DFT results

V2MoSi2 in P4/mbm, no. 127 / PET-OMat-S (machine-learned potential) (remark: without LO-TO splitting) / top zone-centre optical mode: 476 cm⁻¹
Ce2CuRh5B2 in I4/mmm, no. 139 / MACE-MPA-0 (machine-learned potential) (remark: without LO-TO splitting) / top zone-centre optical mode: 558 cm⁻¹
CsCdInP2 in C2/m, no. 12 / PET-MAD-S 1.6 (machine-learned potential) (remark: without LO-TO splitting) / top zone-centre optical mode: 336 cm⁻¹
V3Mn4Ga in Pmmm, no. 47 / GGA-PBEsol (remark: without LO-TO splitting) / top zone-centre optical mode: 346 cm⁻¹
Au2ZnSiS3Se in Cm, no. 8 / GGA-PBEsol (remark: doubtful: it relaxed to a cell whose proportions differ from the given one's by over 8%; without LO-TO splitting) / top zone-centre optical mode: 506 cm⁻¹
LiTaIrAl in F-43m, no. 216 / DFT-LDA (remark: without LO-TO splitting) / top zone-centre optical mode: 473 cm⁻¹
Zr3Mo3Ge2Si in P-62m, no. 189 / MACE-MPA-0 (machine-learned potential) (remark: without LO-TO splitting) / top zone-centre optical mode: 414 cm⁻¹
TaAl6 in C2/m, no. 12 / PET-OMAD-S (machine-learned potential) (remark: without LO-TO splitting) / top zone-centre optical mode: 348 cm⁻¹
Ti6CoCu in I4/mmm, no. 139 / HSE06 hybrid DFT (remark: without LO-TO splitting) / top zone-centre optical mode: 289 cm⁻¹
BaNiGe2 in Cmcm, no. 63 / SevenNet-l3i5 (machine-learned potential) (remark: without LO-TO splitting) / top zone-centre optical mode: 221 cm⁻¹
TiAl7 in Fm-3m, no. 225 / PET-OMat-S (machine-learned potential) (remark: without LO-TO splitting) / top zone-centre optical mode: 323 cm⁻¹
UFe2Si2 in I4/mmm, no. 139, +2.25% (001) biaxial strain / SevenNet-l3i5 (machine-learned potential) (remark: without LO-TO splitting) / top zone-centre optical mode: 430 cm⁻¹
ErSnO in P4/nmm, no. 129 / MACE-MPA-0 (machine-learned potential) (remark: without LO-TO splitting) / top zone-centre optical mode: 454 cm⁻¹
Mn6CN2 in P-31m, no. 162 / PET-OMat-S (machine-learned potential) (remark: without LO-TO splitting) / top zone-centre optical mode: 599 cm⁻¹
Ta2FeCo2 in Immm, no. 71 / EAM (force field) (remark: doubtful: it relaxed to a cell whose proportions differ from the given one's by over 8%; without LO-TO splitting) / top zone-centre optical mode: 376 cm⁻¹
Pb4Sn2STe5 in P3m1 / GGA-PBEsol (remark: without LO-TO splitting) / top zone-centre optical mode: 181 cm⁻¹
NbS2, 2D form, uniaxial strain εyy = -1%, y in-plane and ⊥ shortest lattice vector / WC (remark: without LO-TO splitting) / top zone-centre optical mode: 403 cm⁻¹
C2H2N6O4 in P21/c, no. 14 / r2SCAN+D3(BJ) (remark: without LO-TO splitting) / top zone-centre optical mode: 3195 cm⁻¹
C12H10N2Te2 in P1, no. 1 / r2SCAN+D3(BJ) (remark: without LO-TO splitting) / top zone-centre optical mode: 3127 cm⁻¹
Y4Sb3S in Pmm2, no. 25 / PET-OMAD-S (machine-learned potential) (remark: without LO-TO splitting) / top zone-centre optical mode: 209 cm⁻¹
Co3AgCu3 in I4mm, no. 107 / EAM (force field) (remark: without LO-TO splitting) / top zone-centre optical mode: 295 cm⁻¹
Ga2Al5N4Bi3 in R3m, no. 160 / GGA-PBEsol (remark: without LO-TO splitting) / top zone-centre optical mode: 760 cm⁻¹
RePd5Sn in P4/mmm, no. 123 / PET-OMat-S (machine-learned potential) (remark: without LO-TO splitting) / top zone-centre optical mode: 222 cm⁻¹
TiRh5Ni2 in I4/mmm, no. 139 / PET-OMat-S (machine-learned potential) (remark: without LO-TO splitting) / top zone-centre optical mode: 247 cm⁻¹